DFT results

- tetragonal CuGaTe2 [#115]: HSE06 ΔH_f -0.42 eV per atom; vs expt.: CuGaTe2 (I-42d): formation enthalpy = -168.2 kJ/mol
- tetragonal AuReO4 [#82]: AM05 (remark: doubtful: it includes the strain energy of another functional's geometry) ΔH_f -0.93 eV per atom
- hexagonal Mg2Mn3O8 [#186]: BEEF-vdW ΔH_f -2.10 eV per atom
- BaSrCdSb2 [Cmc21]: PBEsol ΔH_f -0.90 eV per atom
- rhombohedral Sc2SnSe [#166]: PET-OMat-S (machine-learned potential) ΔH_f -1.07 eV per atom
- orthorhombic MgVO3 [#63]: PBEsol ΔH_f -2.57 eV per atom
- cubic ordered ScAl0.5Ga0.5 [#225]: MS2 ΔH_f -0.52 eV per atom
- NbRu5 [P-62m]: HSE06 ΔH_f -0.11 eV per atom
- BaLaNaS3 [Cmcm]: AM05 (remark: doubtful: it includes the strain energy of another functional's geometry) ΔH_f -1.74 eV per atom
- trigonal YCuTe2 [#156]: PBEsol ΔH_f -0.88 eV per atom
- monoclinic ZrNbCN [#11]: HSE06 ΔH_f -1.21 eV per atom
- monoclinic Ba2CaTaO6 [#12]: LDA (remark: doubtful: it includes the strain energy of another functional's geometry) ΔH_f -3.15 eV per atom
- tetragonal CuHg2GaSe4 [#82]: vdW-DF-cx ΔH_f -0.33 eV per atom
- tetragonal Ba2Fe2OSe2F2 [#139]: optB88-vdW ΔH_f -2.16 eV per atom
- orthorhombic CaCuZn [#74]: r2SCAN+SOC ΔH_f -0.17 eV per atom
- rhombohedral Ti4TaV3C4 [#160]: HSE06 ΔH_f -0.64 eV per atom
- Ta3Pt4 [I4/mmm]: HSE06 ΔH_f -0.85 eV per atom
- monoclinic CaZn2PBr3 [#6]: r2SCAN ΔH_f -1.20 eV per atom
- orthorhombic W2CSi [#44]: r2SCAN ΔH_f 0.28 eV per atom
- Rh3CuTi4 [P4/mmm]: MS1 (remark: doubtful: it includes the strain energy of another functional's geometry) ΔH_f -0.65 eV per atom
- CsLaSe2 [R-3m]: vdW-DF-C09 ΔH_f -1.96 eV per atom
- tetragonal Pd5InGe [#123]: vdW-DF3-opt2 (remark: doubtful: it includes the strain energy of another functional's geometry) ΔH_f -0.48 eV per atom
- trigonal YSc2Ga3N6 [#164]: PBEsol ΔH_f -1.00 eV per atom
- orthorhombic Hf6Sc2In [#71]: PBEsol ΔH_f -0.05 eV per atom
- hexagonal Ca2SrBr6 [#189]: WC ΔH_f -2.16 eV per atom
- Cd2Zn2SSe3 [P3m1]: r2SCAN ΔH_f -0.81 eV per atom
- cubic ZrIrSb [#216]: LDA ΔH_f -0.98 eV per atom
- tetragonal TiIrRhIn [#119]: rSCAN ΔH_f -0.73 eV per atom
- trigonal ordered ZrW0.5Mo1.5N3 [#149]: optB86b-vdW ΔH_f -0.93 eV per atom
- monoclinic KRbSrZn2Se4 [#8]: optB88-vdW (remark: doubtful: it includes the strain energy of another functional's geometry) ΔH_f -1.24 eV per atom
- Ti2GaC [R3m]: LAK (remark: doubtful: it includes the strain energy of another functional's geometry) ΔH_f -0.76 eV per atom
- trigonal CaCu2As2 [#164]: PET-OMat-S (machine-learned potential) ΔH_f -0.42 eV per atom